{"compound": "hexagonal ZnO (10-10) covered by monoclinic BaO2H2 (001)", "method": "r2SCAN+rVV10", "work of separation W_sep [J m-2]": 1.28, "shortest distance across the interface [angstrom]": 1.84, "interfacial dipole [eV]": -2.47}
{"compound": "P63/mmc NiAs(10-10) on Im-3m Ta(110)", "method": "r2SCAN+rVV10", "work of separation W_sep [J m-2]": 3.43, "shortest distance across the interface [angstrom]": 2.56, "Φ(NiAs) − Φ(Ta) [eV]": 0.00909}
{"compound": "cubic AlSb (100) covered by orthorhombic ScGe (010)", "method": "r2SCAN+rVV10", "remark": "this method failed a lab check: work of separation", "work of separation W_sep [J m-2]": 1.31}
{"compound": "cubic ZrB12 (110) covered by cubic Al (111)", "method": "r2SCAN+rVV10", "work of separation W_sep [J m-2]": 2.56, "shortest distance across the interface [angstrom]": 2.20, "Φ(Al) − Φ(ZrB12) [eV]": -0.0993}